First-principles data

Q: What does r2SCAN+rVV10 give for amorphous Si72P28 oxide (remark: a learned potential made the glass)?
A: The density is 2.353 g/cm³, the Young's modulus is 60.8 GPa, the mean coordination of the cations is 4.04, the mean bond length is 1.602 Å and the formation energy is -2.74 eV/atom.

Q: What does r2SCAN+rVV10 give for a-Ti-Zr-Si-O (cation ratio Ti:Zr:Si = 48:29:23) (remark: a learned potential made the glass)?
A: The density is 3.862 g/cm³, the Young's modulus is 97.6 GPa, the mean coordination of the cations is 5.28, the mean bond length is 1.931 Å and the formation energy is -3.29 eV/atom.

Q: What does r2SCAN+rVV10 give for a-Te-Se-Sb (37 at.% Se and 20 at.% Sb, balance Te) (remark: a learned potential made the glass)?
A: The density is 5.472 g/cm³, the Young's modulus is 20.7 GPa, the mean coordination is 2.39, the mean bond length is 2.714 Å and the formation energy is -0.0238 eV/atom.

Task: estimate the r2SCAN+rVV10 result for a-SiYCaON (25.9 at.% Si, 8.4 at.% Y, 5.6 at.% Ca, 40.9 at.% O and 19.3 at.% N) (remark: a learned potential made the glass).
Answer: density 3.335 g/cm³, Young's modulus 103 GPa, mean coordination of the cations 4.78, mean bond length 2.004 Å and formation energy -2.59 eV/atom

Task: estimate the r²SCAN result for amorphous Fe65Ni23P12 (remark: a learned potential made the glass).
Answer: density 7.595 g/cm³, mean coordination 12.4, mean bond length 2.550 Å and formation energy -0.0600 eV/atom

Task: estimate the r²SCAN result for amorphous Co78P22 (remark: a learned potential made the glass).
Answer: density 8.051 g/cm³, mean coordination 11.9, mean bond length 2.481 Å and formation energy -0.125 eV/atom

Task: estimate the r2SCAN+rVV10 result for a-Te-Ge-Si (26 at.% Ge and 23 at.% Si, balance Te) (remark: a learned potential made the glass).
Answer: density 4.750 g/cm³, Young's modulus 26.1 GPa, mean coordination 2.97, mean bond length 2.582 Å and formation energy 0.0627 eV/atom

Q: What does r2SCAN+rVV10 give for amorphous silicon aluminum magnesium oxide (Al/(Si+Al+Mg) = 0.22, Mg/(Si+Al+Mg) = 0.05) (remark: a learned potential made the glass)?
A: The density is 2.359 g/cm³, the Young's modulus is 73.8 GPa, the mean coordination of the cations is 4.06, the mean bond length is 1.677 Å and the formation energy is -2.99 eV/atom.

Task: estimate the r2SCAN+rVV10 result for amorphous In58Zn42 oxide (remark: a learned potential made the glass).
Answer: density 6.539 g/cm³, Young's modulus 108 GPa, mean coordination of the cations 5.07, mean bond length 2.105 Å and formation energy -1.69 eV/atom

Task: estimate the r2SCAN+rVV10 result for amorphous Ge50Sb13S21Se16 (remark: a learned potential made the glass).
Answer: density 4.663 g/cm³, Young's modulus 42.0 GPa, mean coordination 3.18, mean bond length 2.483 Å and formation energy -0.0602 eV/atom

Task: estimate the r2SCAN+rVV10 result for a-SiYON (31.9 at.% Si, 9.5 at.% Y, 19.9 at.% O and 38.7 at.% N) (remark: a learned potential made the glass).
Answer: density 3.511 g/cm³, Young's modulus 160 GPa, mean coordination of the cations 4.55, mean bond length 1.939 Å and formation energy -1.87 eV/atom

Q: What does r2SCAN+rVV10 give for amorphous tantalum aluminum oxide (Ta0.78Al0.22O2.28) (remark: a learned potential made the glass)?
A: The density is 6.798 g/cm³, the Young's modulus is 86.5 GPa, the mean coordination of the cations is 5.27, the mean bond length is 1.921 Å and the formation energy is -3.04 eV/atom.

Q: What does r²SCAN give for amorphous Fe-Co-Zr-Mo alloy (36 at.% Co, 16 at.% Zr and 9 at.% Mo, balance Fe) (remark: a learned potential made the glass)?
A: The density is 8.104 g/cm³, the mean coordination is 12.5, the mean bond length is 2.686 Å and the formation energy is 0.0689 eV/atom.

Q: What does r2SCAN+rVV10 give for amorphous Si58P20La12Ca10 oxide (remark: a learned potential made the glass)?
A: The density is 2.992 g/cm³, the Young's modulus is 59.1 GPa, the mean coordination of the cations is 4.50, the mean bond length is 1.862 Å and the formation energy is -2.99 eV/atom.

Q: What does r2SCAN+rVV10 give for a-As-Se-Sb-Ga (30 at.% Se, 21 at.% Sb and 16 at.% Ga, balance As) (remark: a learned potential made the glass)?
A: The density is 5.191 g/cm³, the Young's modulus is 33.4 GPa, the mean coordination is 3.07, the mean bond length is 2.558 Å and the formation energy is -0.175 eV/atom.

Q: What does r2SCAN+rVV10 give for a-SiZrON (25.6 at.% Si, 8.5 at.% Zr, 61.3 at.% O and 4.6 at.% N) (remark: a learned potential made the glass)?
A: The density is 3.098 g/cm³, the Young's modulus is 85.0 GPa, the mean coordination of the cations is 4.37, the mean bond length is 1.769 Å and the formation energy is -2.96 eV/atom.